DFT results

Au3Sb2 (space group P21/c), neutral point defect V_Sb, calculated in a cell of 30 atoms
functional: r²SCAN
density of states within about 0.4 eV of the Fermi level: 0.368 states/eV per atom

UIr2 (space group Fd-3m), La substituting for U, 1 in 8
functional: GGA-PBEsol
density of states within about 0.4 eV of the Fermi level: 1.651 states/eV per atom
spin polarisation near the Fermi level: 33.30 %
largest spin moment on one atom: 1.205 μB

Ta6OsRu (space group P4/mmm)
functional: mBEEF
density of states within about 0.4 eV of the Fermi level: 0.530 states/eV per atom

ScAg8Zn2 (space group C2/m)
functional: r²SCAN
density of states within about 0.4 eV of the Fermi level: 0.291 states/eV per atom

Co3NiSi8 (space group C2/m), neutral point defect Co_Si (site 4 of 4), calculated in a cell of 36 atoms
functional: r²SCAN
density of states within about 0.4 eV of the Fermi level: 0.297 states/eV per atom
spin polarisation near the Fermi level: -1.57 %

SrLa5Au6 (space group C2/m)
functional: mBEEF
density of states within about 0.4 eV of the Fermi level: 0.728 states/eV per atom

PtIrGeSi3 (space group Cm)
functional: GGA-PBEsol
density of states within about 0.4 eV of the Fermi level: 0.230 states/eV per atom

LaTa2Ir2 (space group I4/mmm), neutral point defect V_La, calculated in a cell of 25 atoms
functional: GGA-PBEsol
density of states within about 0.4 eV of the Fermi level: 0.617 states/eV per atom

Ni7Si (space group Fm-3m), point defect In_Si, on 1 of 4 sublattice sites
functional: rVV10
density of states within about 0.4 eV of the Fermi level: 1.313 states/eV per atom
net spin moment of the cell: 10.96 μB
largest spin moment on one atom: 0.585 μB

TaW7 (space group P4/mmm), point defect Nb_Ta, on 1 of 4 sublattice sites
functional: r²SCAN
density of states within about 0.4 eV of the Fermi level: 0.367 states/eV per atom

Ti6VSb2 (space group P-62m), neutral point defect Vac_Ti (13-fold site), calculated in a cell of 27 atoms
functional: r²SCAN
density of states within about 0.4 eV of the Fermi level: 0.984 states/eV per atom

Pd9Au2Ag (space group P4/mmm), neutral point defect V_Au, calculated in a cell of 24 atoms
functional: HSE
density of states within about 0.4 eV of the Fermi level: 0.758 states/eV per atom

Nb4W2RuCu (space group R-3m)
functional: r2SCAN+SOC
density of states within about 0.4 eV of the Fermi level: 0.552 states/eV per atom

TaRh5Ga4 (space group P4/mmm)
functional: HSEsol
density of states within about 0.4 eV of the Fermi level: 0.247 states/eV per atom

SrLa3Al8 (space group Cm)
functional: AM05
density of states within about 0.4 eV of the Fermi level: 0.571 states/eV per atom

EuRhSi3 (space group I4mm)
functional: HSE
density of states within about 0.4 eV of the Fermi level: 0.332 states/eV per atom
spin polarisation near the Fermi level: 15.15 %
largest spin moment on one atom: 6.834 μB

HfZrC (space group P3m1), point defect O_C, on 1 of 9 sublattice sites
functional: OFR2
density of states within about 0.4 eV of the Fermi level: 0.767 states/eV per atom

LaIr2Ge2 (space group P4/nmm), neutral point defect V_Ge (4-fold site), calculated in a cell of 30 atoms
functional: HISS
density of states within about 0.4 eV of the Fermi level: 0.406 states/eV per atom

WAl5 (space group P6322), point defect Sb_W, on 1 of 8 sublattice sites
functional: optB88-vdW
density of states within about 0.4 eV of the Fermi level: 0.312 states/eV per atom

MgRh3In2 (space group Cmmm)
functional: GGA-PBEsol
density of states within about 0.4 eV of the Fermi level: 0.277 states/eV per atom

HfTaS2Te2 (space group P3m1), neutral Ta-on-Te antisite (next to 3 Ta), 24-atom cell
functional: vdW-DF-C09
density of states within about 0.4 eV of the Fermi level: 0.420 states/eV per atom

La8As3P3N (space group R-3m)
functional: mTASK
density of states within about 0.4 eV of the Fermi level: 0.475 states/eV per atom

Co6Ni7Cu (space group P3m1)
functional: HSE
remark: doubtful: the cell isn't fully relaxed
density of states within about 0.4 eV of the Fermi level: 0.401 states/eV per atom
spin polarisation near the Fermi level: -44.50 %
largest spin moment on one atom: 2.142 μB

Y2Cu3Zn4Al (space group P-4m2), neutral point defect Al_Y, calculated in a cell of 40 atoms
functional: r2SCAN+SOC
density of states within about 0.4 eV of the Fermi level: 0.469 states/eV per atom

delta-Pd2Al3 (space group P-3m1), V substituting for Pd, 1 in 18
functional: HSE
density of states within about 0.4 eV of the Fermi level: 0.218 states/eV per atom
spin polarisation near the Fermi level: -0.50 %
net spin moment of the cell: 3.588 μB
largest spin moment on one atom: 2.716 μB

Ti3Ga2O (space group P4132), point defect Pb_Ga, on 1 of 8 sublattice sites
functional: r²SCAN
density of states within about 0.4 eV of the Fermi level: 0.389 states/eV per atom

Fe7GaN2 (space group Fm-3m), neutral N vacancy, 40-atom cell
functional: GGA-PBEsol
density of states within about 0.4 eV of the Fermi level: 1.134 states/eV per atom
spin polarisation near the Fermi level: -23.27 %
largest spin moment on one atom: 2.980 μB

Y2ZnSi (space group C2/m)
functional: vdW-DF3-opt1
density of states within about 0.4 eV of the Fermi level: 0.516 states/eV per atom

Y3Ga2Ge2 (space group C2/m)
functional: HSEsol
density of states within about 0.4 eV of the Fermi level: 0.408 states/eV per atom

Sn3Ge4 (space group R-3m)
functional: DFT-LDA
density of states within about 0.4 eV of the Fermi level: 0.051 states/eV per atom

SnSi7 (space group P21/m), neutral Si vacancy (site 6 of 7), 32-atom cell
functional: r²SCAN
density of states within about 0.4 eV of the Fermi level: 0.139 states/eV per atom

tetragonal SnO
functional: DFT-LDA
density of states within about 0.4 eV of the Fermi level: 0.057 states/eV per atom